{"formula": "Bi3InS6", "sg": "Cmc21, no. 36", "xc": "r2SCAN+rVV10", "average QTAIM atomic volume of Bi [Å³]": 21.9, "average QTAIM atomic volume of In [Å³]": 19.3, "average QTAIM atomic volume of S [Å³]": 27.8}